{"formula": "Mg3WO6", "sg": "R-3", "case": "Cl on O's site, site 18f at 0.02 0.2 0.4", "xc": "r2SCAN with HSE06 band edges", "remark": "further charges may be stable", "unpaired electron number in the q = +1 state": 0.00, "unpaired electron number in the q = 0 state": 1}
{"formula": "Cs2UO2(P2O7)", "sg": "Pmmn", "case": "C_O, on the 2b lattice site at 0.25, 0.75, 0.09", "xc": "r2SCAN with HSE06 band edges", "remark": "further charges may be stable", "unpaired electron number in the q = +2 state": 0.00, "unpaired electron number in the q = +1 state": 1, "unpaired electron number in the q = 0 state": 2}
{"formula": "Ca2Bi2Se5", "sg": "P-3m1", "case": "N on Se's site, site 2d at 1/3 2/3 0.41", "xc": "r2SCAN+rVV10 with HSE06 band edges", "remark": "further charges may be stable", "unpaired electron number in the q = 0 state": 1, "unpaired electron number in the q = -1 state": 0.00}
{"formula": "Sr3GeO5", "sg": "P4/ncc", "case": "F on O's site, site 4c at 0.25 0.25 0.21", "xc": "r2SCAN with HSE06 band edges", "unpaired electron number in the q = +1 state": 0.00, "unpaired electron number in the q = 0 state": 1, "unpaired electron number in the q = -1 state": 0.00}